Calculated properties

With GFN1-xTB (tight binding), we obtain for In2GaN3 (I-4m2) an incompressibility of 84 GPa.